Computed values

When the formation of the [WO2Cl(OH)2(H2O)]⁻ anion by H⁺ release from aqueous [WO2Cl(OH)(H2O)2] is calculated with ωB97M-V/SMD//B3LYP-D4 with 12 explicit outer waters (remark: this method missed its lab check; the method's mean absolute error on like measurements is 1.6 log units), the −log K_a at 25 °C is 1.2 and the ΔG°_rxn(25 °C) is 6.7 kJ/mol.

We ran scalar-relativistic r²SCAN on a single gas-phase pair of neutral Al and Cr atoms (lowest electronic state found) and found that its energy of the next electron configuration found above the lowest at 0.15 Å separation is 0.13 eV, its energy of the next electron configuration found above the lowest at 0.2 Å separation is 0.55 eV, its energy of the next electron configuration found above the lowest at 0.3 Å separation is 0.73 eV, its energy of the next electron configuration found above the lowest at 0.35 Å separation is 0.16 eV, its energy of the next electron configuration found above the lowest at 0.4 Å separation is 0.70 eV and its energy of the next electron configuration found above the lowest at 0.8 Å separation is 0.32 eV.

We ran r²SCAN+rVV10 on rescaled rev-vdW-DF2 geometries on a single Mg-for-Si substitution in the terminating Si plane of CoSi2(111) (remark: the same calculation in rev-vdW-DF2 missed its lab check on pure metals; the thin clean slab is slightly more stable with its upper planes slid) and found that its substitution energy of Mg for Si relative to bulk Mg and bulk Si is 0.57 eV and its E_segr from a like site at 6.1 Å depth to this site (negative if exothermic) is -0.94 eV.

We ran HSE06 (partly with r²SCAN force constants) + T-matrix and Boltzmann transport on the Fe_i defect in wurtzite aluminum nitride (P63mc) (neutral, 2 unpaired electrons, 1e20 defects/cm³) (remark: the same calculation in r2SCAN missed its lab check; leaves out scattering by the defect's spin or reorientation) and found that its 300 K lattice thermal conductivity k_⊥c is 143 W m⁻¹ K⁻¹ and its κ_L ∥ c at 300 K is 142 W m⁻¹ K⁻¹.

When wurtzite ZnO with Be on 8.33% of the cation sites ((0001) film at -3% biaxial strain, one quasi-random Zn44Be4O48 cell) is calculated with LDA (remark: not checked against measurements), the piezoelectrically stiffened longitudinal sound velocity along the c axis is 7.33 km/s.

When wz-GaN with a cation-site Gd concentration of 33.3% ((0001) film at -1% biaxial strain, one quasi-random Ga32Gd16N48 cell) is calculated with HSE06 on r²SCAN+rVV10 geometries (remark: this method missed its lab check; 4f levels left out), the calculated electronic band gap (counting any defect levels) is 2.93 eV.

When rutile TiO2 with 1 Ti replaced by Al and 1 O by F in a supercell of 8 formula units (lowest arrangement found, (110) film at -2% biaxial strain, space group Cm, the ideal rutile cell's axes a ≤ b) is calculated with r²SCAN+rVV10 (remark: this method missed its lab check; the cell is polar, so this may be a frozen ferroelectric's response; r2SCAN+rVV10 missed a lab check of how strain shifts anatase's soft mode; undoped rutile TiO2 comes out much too soft), the frequency of the soft mode polarized along a is 70 1/cm, the b-axis soft-mode frequency is 70 1/cm, the soft-mode frequency (E ∥ c) is 174 1/cm, the fraction of the a-axis ionic permittivity due to the soft mode is 0.36, the Δε_soft/ε_ion along b is 0.36 and the Δε_soft/ε_ion along c is 0.13.

We ran r²SCAN on an O atom (bonded to 1 Ga and 3 Zn; 2.92 Å from the defect) at interstitial H (charge -1; as a hydroxyl; nearest metals Zn at 2.3 Å, Zn at 2.4 Å, Ga at 2.6 Å, Ga at 2.6 Å and Ga at 2.9 Å) in a-GaZnO (Ga:Zn = 1:2) (remark: not checked against measurements; a learned potential made the glass; metals trap two of the electrons, and in HSE06 such forms are almost never as stable as charge +1; without the cell's charged background, about 0.2 eV higher per unit of positive charge; with the core hole its sign may differ) and found that its initial-state O 1s core-level binding energy shift relative to the O average in the defect-free film is 0.17 eV and its initial-state oxygen 1s core-electron binding energy minus that of the same atom without the defect is -0.15 eV.

When gaseous ICl2 (name: iodine dichloride) is calculated with binary-encounter-Bethe (BEB) theory on Hartree-Fock orbitals with an ωB97M-V threshold (remark: not checked against measurements; its ionization threshold is unsure), the total electron-impact ionization cross section at 100 eV is 10.3 Å², the total electron-impact ionization cross section at 200 eV is 7.79 Å², the total electron-impact ionization cross section at 500 eV is 4.40 Å² and the total electron-impact ionization cross section at 1000 eV is 2.62 Å².

When the ligand transfer F* + Hacac → acac* + HF, which hands acac to a top Al atom (originally bonded to 2 O and 2 F) on fluorinated α-Al2O3(0001), with 10.2 F per nm² (1.37 nm² cell) is calculated with rev-vdW-DF2//r²SCAN+rVV10 (remark: r2SCAN+rVV10 missed its lab check on barriers; the starting site has a lower form), the forward activation barrier starting from the adsorbed reactant is 0.73 eV, the E_TS relative to the separated reactants is -0.86 eV and the activation energy of the reverse reaction, measured from the adsorbed products is 0.61 eV.

When an interstitial O2 molecule in a-InGaZnO of composition In:Ga:Zn = 10:1:1 (at a site beside a void where it rests at charge 0 as a triplet O2 molecule, with O bonded to no metal, and O bonded to In at 2.43 Å, Fermi level at the conduction band minimum, against O2 gas) is calculated with r²SCAN (remark: a learned potential made the glass; not checked against measurements, and a related check on crystals missed; without dispersion; one site in one model), the E^f (q = 0) is 1.07 eV, the E^f (q = -1) is 0.84 eV and the E^f (q = -2) is 0.93 eV.

When the reaction SiHCl3* → SiCl3* + H* on Co/Si-terminated CoSi(100) is calculated with harmonic transition-state theory on optB88-vdW//rev-vdW-DF2 (remark: the same calculation in rev-vdW-DF2 missed its lab check on barriers; a pose with a barely broken bond is lower; it probably has a faster way to split; an earlier saddle may be higher; further bonds break past the saddle), the log10 of the forward rate constant in s⁻¹ at 200 °C is 11.7, the log10 of the forward rate constant in s⁻¹ at 300 °C is 11.9 and the log10 of the forward rate constant in s⁻¹ at 400 °C is 12.0.

When intact adsorbed SiH3(NEt2) on bare NiAl(110) (coverage 1.08 per nm²) is calculated with r²SCAN on r²SCAN+rVV10 geometries, the WF after adsorption is 3.59 eV.

When (benzene)(1,3-cyclohexadiene)ruthenium adsorbed on a full inhibitor layer of acetic acid (bound by AcOH → C2H3O2* + ½ H2; 5.6 per nm²) on bare (100) face of TiN (1.78 nm² cell, gas at 10 Pa) is calculated with transition-state theory on r²SCAN+rVV10 (remark: not checked against measurements; with estimated vibrations), the log10 θ_mol,eq (fractional, non-reactive) at 250 °C is -9.0.

We ran scalar-relativistic r²SCAN on an isolated pair of neutral Zn and Kr atoms (lowest electronic state found, spin-unrestricted) and found that its expectation value of S² at a separation of 2 Å is 0.00, its expectation value of S² at a separation of 2.2 Å is 0.00, its expectation value of S² at a separation of 2.4 Å is 0.00, its expectation value of S² at a separation of 2.6 Å is 0.00, its expectation value of S² at a separation of 2.8 Å is 0.00 and its expectation value of S² at a separation of 3 Å is 0.00.

When an O atom (bonded to 2 Ga and 2 Zn; 2.77 Å from the defect) at interstitial H (charge +1; as a hydroxyl; nearest metals Ga at 2.5 Å, Zn at 2.6 Å, Zn at 2.7 Å, In at 2.7 Å and Zn at 3.1 Å) in glassy InGaZnO4 is calculated with LAK on r²SCAN geometries (remark: such values missed their lab check; a learned potential made the glass), the electric quadrupole coupling constant C_Q of the O-17 nucleus is -2.04 MHz.

When Ba/Nb co-substituted HfO2 (monoclinic, P21/c) with cation fractions of 3.12% and 6.25%, respectively (stress-free, one quasi-random Hf29Nb2BaO64 cell) is calculated with r²SCAN (remark: not checked against measurements), the short lattice constant of the pseudocubic cell is 5.133 Å, the intermediate pseudocubic lattice constant is 5.199 Å and the pseudocubic long-axis length is 5.300 Å.

When AlH2(CH3) adsorbed on Al-terminated θ-CuAl2(001) is calculated with rev-vdW-DF2, the minimum Al(ads)-Al(surf) bond distance is 2.61 Å, the minimum adsorbate–surface H–Al distance is 1.77 Å, the Al–C bond distance in the adsorbate is 1.96 Å, the C–H bond distance in the adsorbate is 1.10 Å and the r_max(Al–H), adsorbate-internal bonds is 1.75 Å.

When the (B_In + H_i) complex in zincblende indium(III) phosphide (in its lowest form at each charge) is calculated with DD-r²SCAN, the E(−1/+1) - E_VBM is 1.02 eV, the pressure coefficient of ε(+1/-1) − E_V is -28 meV/GPa and the pressure coefficient of E_C − ε(+1/-1) is 116 meV/GPa.

When the reaction O-H* + MoO2Cl2 → O-MoO2Cl* + HCl at a full inhibitor layer of (dimethylamino)trimethylsilane (bound by SiMe3(NMe2) + H* → SiC3H9* + C2H7N; 2.5 per nm²), less one molecule per cell, on α-cristobalite SiO2(101) with 4.9 single silanols per nm² (1.63 nm² cell, gas at 10 Pa) is calculated with transition-state theory on r²SCAN+rVV10 (remark: not checked against measurements; with estimated vibrations), the activation energy of the reaction from the adsorbed state, from the local Arrhenius slope at 400 °C is 0.84 eV, the log10 of the prefactor of the reaction from the adsorbed state in s⁻¹ at 400 °C is 13.2, the log k (base 10, k in s⁻¹) for the surface reaction from the adsorbed state at 400 °C is 6.9, the log10 of the reverse rate constant in s⁻¹ at 400 °C is 10.4 and the log10 γ (γ = reaction probability per collision) at 400 °C is -5.5.

We ran TASK on r²SCAN+rVV10 geometries on a short-circuited RhAl/KNbO3/RhAl (001) heterostructure with Rh-terminated RhAl and with KNbO3 in the tetragonal P4mm phase (17 cation planes thick, ending in NbO2, CsCl-type RhAl strained to fit the film, abrupt single-domain model) (remark: not checked against measurements; the electrode is strained by up to 5.6%; sensitive to the k-mesh; carriers spilled into the film in r2SCAN+rVV10, so barriers and fields reflect a pinned band edge, not the interface) and found that its out-of-plane internal field E_int in the film (positive if parallel to the polarization) is -1.3 MV/cm.

When the step in which adsorbed MoCl5 and adsorbed Si react to give adsorbed MoCl4 and adsorbed SiCl on Mo(110) is calculated with optB88-vdW//rev-vdW-DF2 (remark: this method puts whole depositions too far uphill), the ΔE_r (each adsorbed species calculated separately) is -0.57 eV.

We ran PBE0-D3(BJ)//ωB97X-D3(BJ) on the removal of one iodine atom from an isolated CHI3 molecule to leave CHI2 (remark: not checked against measurements) and found that its bond dissociation energy at 0 K is 1.85 eV.

We ran LAK on r²SCAN geometries on an In atom (neighbours O at 2.09, 2.15, 2.20, 2.25, 2.33 and 2.35 Å; nearest metal Zn at 3.20 Å; 3.96 Å from the defect) at interstitial H (charge 0; as H on metal; nearest metals Zn at 1.8 Å, Zn at 2.0 Å, In at 2.2 Å, Zn at 3.1 Å and Zn at 3.1 Å) in a-InZnO (In:Zn = 1:2) (remark: a learned potential made the glass; the structure isn't a minimum in HSE06; the isotropic part lacks core polarization; this form is never the stable one in HSE06) and found that its ¹¹⁵In isotropic hyperfine coupling constant is -40.8 MHz, its smallest-magnitude principal value of the ¹¹⁵In hyperfine tensor is -40.4 MHz, its middle eigenvalue of the In-115 hyperfine matrix (ordered by magnitude) is -40.6 MHz and its A_max(¹¹⁵In) (hyperfine principal value of largest magnitude) is -41.4 MHz.